First-principles data

r2SCAN+rVV10 gives CdCl2 (0001) grown on InGaO3 (10-10), fit 3 a W_sep of 0.277 J/m², a shortest distance across the interface of 3.12 Å and a dipole potential step across the interface of -0.265 eV.